* (001)-oriented anatase TiO2 after surface hydroxylation (4.7 × 10¹⁴ terminal OH groups/cm²), C atom (in C7H11NTi; bonded to 3 H and N; one of 2 alike) of the adsorbed product of the step O-H* + O-Ti(C5H5)(NMe2)2* → (O)2Ti(C5H5)(NMe2)* + HNMe2 (earlier: TiCp(NMe2)3 binds at O-H and loses NMe2 as HNMe2), coverage 0.78 per nm²: r2SCAN on r2SCAN+rVV10 geometries (remark: the real surface's full reconstruction is left out; the product may have lower forms) ground-state partial charge on C from Bader analysis 0.35 e, Bader charge of C with the core hole (hole charge included) -0.76 e, adsorbate Bader electron gain in the core-hole state (overstates charge transfer) 0.16, CLS_max − CLS_min for C 1s over like atoms (initial state) 0.06 eV